First-principles data

Crystal; Space group; Method; Average volume per atom [Å^3/atom]
TaNbMo2; F-43m; DFT (r2SCAN); 17
CaLa8Ru4; C2/m, No. 12; DFT (r2SCAN); 32